First-principles data

Q: What does r²SCAN with HSE06 band edges give for an oxygen vacancy in Y3BiO7 [P-1, No. 2] (2i site at (0.45, 0.36, 0.66), in equilibrium with the host's decomposition products) (remark: further charges may be stable)?
A: The formation energy E_f of the defect with charge +2 for a Fermi level at the top of the valence band is -2.41 eV, the formation energy E_f of the defect with charge +1 for a Fermi level at the top of the valence band is -0.37 eV and the formation energy E_f of the defect with charge 0 for a Fermi level at the top of the valence band is 1.34 eV.

Task: estimate the r²SCAN+rVV10 with HSE06 band edges result for antisite magnesium on the tin sublattice in chalcopyrite MgSnSb2 (defect formation energy minimized over growth conditions) (remark: further charges may be stable).
Answer: formation energy E_f of the defect with charge -1 for a Fermi level at the top of the valence band 1.75 eV and formation energy E_f of the defect with charge -2 for a Fermi level at the top of the valence band 2.04 eV

Task: estimate the r²SCAN+rVV10 with HSE06 band edges result for Ni on Cu's site in BiCuO2 [P21/m] (in the growth that favours it most).
Answer: formation energy E_f of the defect with charge +1 for a Fermi level at the top of the valence band 0.21 eV, formation energy E_f of the defect with charge 0 for a Fermi level at the top of the valence band 1.13 eV and formation energy E_f of the defect with charge -1 for a Fermi level at the top of the valence band 2.87 eV

Q: What does r²SCAN with HSE06 band edges give for a nitrogen dopant on an oxygen site in Bi2O2(SO4) [C2/c, No. 15] (8f (0.09, 0.36, 0.78), growth conditions giving the lowest defect formation energy) (remark: further charges may be stable)?
A: The formation energy E_f of the defect with charge 0 for a Fermi level at the top of the valence band is 3.62 eV and the formation energy E_f of the defect with charge -1 for a Fermi level at the top of the valence band is 4.55 eV.

Q: What does r²SCAN with HSE06 band edges give for Sn on Ga's site in Sr3Ga3SbSi2O14 [P321] (in the growth that favours it most)?
A: The formation energy E_f of the defect with charge +1 for a Fermi level at the top of the valence band is -2.99 eV and the formation energy E_f of the defect with charge -1 for a Fermi level at the top of the valence band is 6.12 eV.

Task: estimate the r²SCAN with HSE06 band edges result for a germanium dopant on a phosphorus site in AlSiP3 [Pnma, No. 62] (position 8d, fractional coordinates 0.11, 0.06, 0.61, growth limit with the lowest E_form for this defect).
Answer: formation energy E_f of the defect with charge 0 for a Fermi level at the top of the valence band 1.71 eV and formation energy E_f of the defect with charge -1 for a Fermi level at the top of the valence band 1.84 eV

Task: estimate the r²SCAN with HSE06 band edges result for a native arsenic interstitial in Ca3Al2As4 [C2/c, No. 15] (defect formation energy minimized over growth conditions).
Answer: formation energy E_f of the defect with charge +1 for a Fermi level at the top of the valence band 1.16 eV, formation energy E_f of the defect with charge 0 for a Fermi level at the top of the valence band 1.43 eV and formation energy E_f of the defect with charge -1 for a Fermi level at the top of the valence band 1.85 eV

Task: estimate the r²SCAN+rVV10 with HSE06 band edges result for Co on V's site in alpha-V2O5 [Pmmn] (in the growth that favours it most) (remark: further charges may be stable).
Answer: formation energy E_f of the defect with charge +4 for a Fermi level at the top of the valence band -2.54 eV, formation energy E_f of the defect with charge +3 for a Fermi level at the top of the valence band -1.88 eV, formation energy E_f of the defect with charge +2 for a Fermi level at the top of the valence band -0.53 eV, formation energy E_f of the defect with charge +1 for a Fermi level at the top of the valence band 1.32 eV, formation energy E_f of the defect with charge 0 for a Fermi level at the top of the valence band 2.78 eV and formation energy E_f of the defect with charge -1 for a Fermi level at the top of the valence band 4.87 eV

Task: estimate the r²SCAN with HSE06 band edges result for a fluorine dopant on a selenium site in AgCuGa2Se4 [I-4, No. 82] (defect formation energy minimized over growth conditions).
Answer: formation energy E_f of the defect with charge +1 for a Fermi level at the top of the valence band 0.71 eV and formation energy E_f of the defect with charge -1 for a Fermi level at the top of the valence band 2.83 eV

Q: What does r²SCAN with HSE06 band edges give for Cd vacancy in Cu2CdGeSe4 [Pmn21] (in the growth that favours it most) (remark: further charges may be stable)?
A: The formation energy E_f of the defect with charge -1 for a Fermi level at the top of the valence band is 1.83 eV and the formation energy E_f of the defect with charge -2 for a Fermi level at the top of the valence band is 2.03 eV.

Q: What does r²SCAN with HSE06 band edges give for N on O's site in Mg2Mo3O8 [P63mc] (site 2b at 1/3 2/3 0.82, in the growth that favours it most)?
A: The formation energy E_f of the defect with charge +1 for a Fermi level at the top of the valence band is 0.67 eV, the formation energy E_f of the defect with charge 0 for a Fermi level at the top of the valence band is 1.44 eV and the formation energy E_f of the defect with charge -1 for a Fermi level at the top of the valence band is 2.48 eV.

Task: estimate the r²SCAN+rVV10 with HSE06 band edges result for a tellurium dopant on an iodine site in Rb3Tl2I5 [C2/m, No. 12] (Wyckoff 2c, x = 0, y = 0, z = 0.5, in the chemical potential limit that most favors the defect).
Answer: formation energy E_f of the defect with charge +1 for a Fermi level at the top of the valence band 0.58 eV, formation energy E_f of the defect with charge 0 for a Fermi level at the top of the valence band 0.84 eV and formation energy E_f of the defect with charge -1 for a Fermi level at the top of the valence band 2.42 eV